Calculated properties

* pristine Ru(0001), tetraisopropoxohafnium adsorbed, A = 1.57 nm² per cell: transition-state theory on rev-vdW-DF2//r²SCAN+rVV10 (remark: this method missed its lab check on desorption) Arrhenius activation energy of molecular desorption (250 °C) 2.75 eV, log10 of the rate constant of molecular desorption in s⁻¹ (150 °C) -10.5, log10 of the rate constant of molecular desorption in s⁻¹ (250 °C) -4.2, log10 of the rate constant of molecular desorption in s⁻¹ (350 °C) 0.0, log10 of the rate constant of molecular desorption in s⁻¹ (450 °C) 3.1
* amorphous Al2O3 film surface with an areal OH density of 7.2/nm², bis(cyclopentadienyl)dihydridomolybdenum adsorbed on a full inhibitor layer of aniline (bound by aniline + OH* → C6H6N* + H2O; 4.5 per nm²), less one molecule per cell,, A = 1.11 nm² per cell: transition-state theory on r²SCAN+rVV10 (remark: not checked against measurements; one patch of a glass that a learned potential made; the slab has a lower form; with estimated vibrations) Arrhenius activation energy of molecular desorption (250 °C) 0.56 eV, log10 of the prefactor of molecular desorption in s⁻¹ (250 °C) 17.0, log10 of the rate constant of molecular desorption in s⁻¹ (150 °C) 10.3, log10 of the rate constant of molecular desorption in s⁻¹ (250 °C) 11.6, log10 of the rate constant of molecular desorption in s⁻¹ (350 °C) 12.5
* pristine Cu(111), bis(cyclopentadienyl)ruthenium adsorbed on a full inhibitor layer of acetylacetone (enol) (bound by Hacac → C5H7O2* + ½ H2; 2.7 per nm²), A = 1.48 nm² per cell: transition-state theory on r²SCAN+rVV10 (remark: not checked against measurements; the inhibitors move aside, over an unknown barrier; with estimated vibrations) Arrhenius activation energy of molecular desorption (250 °C) 0.47 eV, log10 of the prefactor of molecular desorption in s⁻¹ (250 °C) 16.3, log10 of the rate constant of molecular desorption in s⁻¹ (150 °C) 10.6, log10 of the rate constant of molecular desorption in s⁻¹ (250 °C) 11.7, log10 of the rate constant of molecular desorption in s⁻¹ (350 °C) 12.4
* amorphous SiO2 with 4.1 OH per nm², dicarbonyl(cyclopentadienyl)(ethyl)ruthenium adsorbed, 1.45 nm² cell: transition-state theory on ωB97M-V//r²SCAN+rVV10 (remark: not checked against measurements; one patch of a glass that a learned potential made; the slab has a lower form) Arrhenius activation energy of molecular desorption (250 °C) 0.91 eV, log10 of the rate constant of molecular desorption in s⁻¹ (150 °C) 8.3, log10 of the rate constant of molecular desorption in s⁻¹ (250 °C) 10.4, log10 of the rate constant of molecular desorption in s⁻¹ (350 °C) 11.8, log10 of the rate constant of molecular desorption in s⁻¹ (450 °C) 12.8
* clean (001) surface of C54-type TiSi2, tricarbonyl(trimethylenemethane)ruthenium adsorbed on a full inhibitor layer of butanal (bound by butanal → C4H7O* + H*; 3.8 per nm²), A = 1.57 nm² per cell: transition-state theory on optB88-vdW//r²SCAN+rVV10 (remark: not checked against measurements; the inhibitors move aside, over an unknown barrier; the slab has a lower form; with estimated vibrations) Arrhenius activation energy of molecular desorption (250 °C) 0.79 eV, log10 of the rate constant of molecular desorption in s⁻¹ (150 °C) 8.1, log10 of the rate constant of molecular desorption in s⁻¹ (250 °C) 10.0, log10 of the rate constant of molecular desorption in s⁻¹ (350 °C) 11.2
* non-crystalline Si3N4 with 4.3 surface NH2 and 4.3 surface NH per square nanometer, WCl5 adsorbed, A = 1.16 nm² per cell: transition-state theory on HSE06-D3(BJ)//r²SCAN+rVV10 (remark: not checked against measurements; includes a surface proton's move; one patch of a glass that a learned potential made; the slab has a lower form) Arrhenius activation energy of molecular desorption (250 °C) 2.52 eV, log10 of the rate constant of molecular desorption in s⁻¹ (150 °C) -11.2, log10 of the rate constant of molecular desorption in s⁻¹ (250 °C) -5.4, log10 of the rate constant of molecular desorption in s⁻¹ (350 °C) -1.6, log10 of the rate constant of molecular desorption in s⁻¹ (450 °C) 1.2
* pristine W(110), bis(tert-butylimido)bis(dimethylamido)molybdenum adsorbed on a full inhibitor layer of trimethoxy(propyl)silane (bound by Si(nPr)(OMe)3 → SiC5H13O2* + CH2O* + ½ H2; 2.0 per nm²), less one molecule per cell,, A = 1.48 nm² per cell: transition-state theory on r²SCAN+rVV10 (remark: not checked against measurements; the reference layer relaxed to a lower form; with estimated vibrations) Arrhenius activation energy of molecular desorption (250 °C) 2.03 eV, log10 of the prefactor of molecular desorption in s⁻¹ (250 °C) 23.5, log10 of the rate constant of molecular desorption in s⁻¹ (150 °C) -0.7, log10 of the rate constant of molecular desorption in s⁻¹ (250 °C) 3.9, log10 of the rate constant of molecular desorption in s⁻¹ (350 °C) 7.1
* p(2×2) asymmetric-dimer structure of clean Ge(100), SiH2Cl2 adsorbed, A = 1.28 nm² per cell: transition-state theory on optB88-vdW//r²SCAN+rVV10 (remark: not checked against measurements) Arrhenius activation energy of molecular desorption (250 °C) 0.39 eV, log10 of the rate constant of molecular desorption in s⁻¹ (150 °C) 11.3, log10 of the rate constant of molecular desorption in s⁻¹ (250 °C) 12.2, log10 of the rate constant of molecular desorption in s⁻¹ (350 °C) 12.8
* bare Mo(110), (diisopropylamino)silane adsorbed on a full inhibitor layer of aniline (bound by aniline → C6H6N* + ½ H2; 2.6 per nm²), 1.54 nm² cell: transition-state theory on optB88-vdW//r²SCAN+rVV10 (remark: not checked against measurements; with estimated vibrations) Arrhenius activation energy of molecular desorption (250 °C) 0.61 eV, log10 of the rate constant of molecular desorption in s⁻¹ (150 °C) 10.3, log10 of the rate constant of molecular desorption in s⁻¹ (250 °C) 11.8, log10 of the rate constant of molecular desorption in s⁻¹ (350 °C) 12.7
* amorphous WO3 surface bearing 4.1 OH groups per square nanometer, a model of the native oxide on W metal, ethanol adsorbed, A = 1.46 nm² per cell: transition-state theory on HSE06-D3(BJ)//r²SCAN+rVV10 (remark: not checked against measurements; one patch of a glass that a learned potential made) Arrhenius activation energy of molecular desorption (250 °C) 0.75 eV, log10 of the rate constant of molecular desorption in s⁻¹ (150 °C) 8.9, log10 of the rate constant of molecular desorption in s⁻¹ (250 °C) 10.6, log10 of the rate constant of molecular desorption in s⁻¹ (350 °C) 11.8, log10 of the rate constant of molecular desorption in s⁻¹ (450 °C) 12.6
* hydroxylated m-ZrO2(-111) with 4.5 × 10¹⁴ bridging OH/cm², tricarbonyl(trimethylenemethane)ruthenium adsorbed on a full inhibitor layer of aniline (bound by aniline + OH* → C6H6N* + H2O; 2.3 per nm²), less one molecule per cell,, A = 1.33 nm² per cell: transition-state theory on r²SCAN+rVV10 (remark: not checked against measurements; with estimated vibrations) Arrhenius activation energy of molecular desorption (250 °C) 0.94 eV, log10 of the prefactor of molecular desorption in s⁻¹ (250 °C) 16.9, log10 of the rate constant of molecular desorption in s⁻¹ (150 °C) 5.7, log10 of the rate constant of molecular desorption in s⁻¹ (250 °C) 7.9, log10 of the rate constant of molecular desorption in s⁻¹ (350 °C) 9.3
* amorphous HfO2 film surface with an areal OH density of 6.7/nm², bis(cyclopentadienyl)dimethylhafnium adsorbed on a full inhibitor layer of bis(dimethylamino)dimethylsilane (bound by SiMe2(NMe2)2 + H* → SiC4H12N* + C2H7N; 1.7 per nm²), A = 1.19 nm² per cell: transition-state theory on ωB97M-V//r²SCAN+rVV10 (remark: not checked against measurements; one patch of a glass that a learned potential made; with estimated vibrations) Arrhenius activation energy of molecular desorption (250 °C) 0.65 eV, log10 of the rate constant of molecular desorption in s⁻¹ (150 °C) 10.1, log10 of the rate constant of molecular desorption in s⁻¹ (250 °C) 11.6, log10 of the rate constant of molecular desorption in s⁻¹ (350 °C) 12.6
* amorphous TiO2 film surface with an areal OH density of 4.1/nm², (cyclopentadienyl)trimethoxohafnium adsorbed, A = 1.46 nm² per cell: transition-state theory on HSE06-D3(BJ)//r²SCAN+rVV10 (remark: not checked against measurements; one patch of a glass that a learned potential made) Arrhenius activation energy of molecular desorption (250 °C) 2.10 eV, log10 of the rate constant of molecular desorption in s⁻¹ (150 °C) -1.2, log10 of the rate constant of molecular desorption in s⁻¹ (250 °C) 3.6, log10 of the rate constant of molecular desorption in s⁻¹ (350 °C) 6.8, log10 of the rate constant of molecular desorption in s⁻¹ (450 °C) 9.2
* Co(0001) surface with a full monolayer of hydrogen adsorbed at fcc sites, aniline adsorbed, A = 0.84 nm² per cell: transition-state theory on rev-vdW-DF2//r²SCAN+rVV10 (remark: not checked against measurements) Arrhenius activation energy of molecular desorption (250 °C) 0.52 eV, log10 of the rate constant of molecular desorption in s⁻¹ (150 °C) 10.4, log10 of the rate constant of molecular desorption in s⁻¹ (250 °C) 11.6, log10 of the rate constant of molecular desorption in s⁻¹ (350 °C) 12.4, log10 of the rate constant of molecular desorption in s⁻¹ (450 °C) 12.9
* TiN (100), bare, H2O adsorbed on a full inhibitor layer of acetylacetone (enol) (bound by Hacac → C5H7O2* + ½ H2; 3.4 per nm²), A = 1.78 nm² per cell: transition-state theory on rev-vdW-DF2//r²SCAN+rVV10 (remark: r2SCAN+rVV10 missed its lab check on layers' densities and losses) Arrhenius activation energy of molecular desorption (250 °C) 0.90 eV, log10 of the rate constant of molecular desorption in s⁻¹ (150 °C) 6.2, log10 of the rate constant of molecular desorption in s⁻¹ (250 °C) 8.3, log10 of the rate constant of molecular desorption in s⁻¹ (350 °C) 9.7, log10 of the rate constant of molecular desorption in s⁻¹ (450 °C) 10.6